DFT results

1. Pd7Pb [Fm-3m], at 4 GPa: GFN1-xTB (tight binding) mean atomic volume 16.0 A^3/atom
2. orthorhombic Fe2Mn [Cmcm, no. 63]: LDA mean atomic volume 9.7 A^3/atom
3. tetragonal MgAg2ZrSe4 [I-4, no. 82]: HSE06 mean atomic volume 27.7 A^3/atom
4. trigonal Pb2Cd3SnS6 [P3m1, no. 156]: PBEsol mean atomic volume 22.2 A^3/atom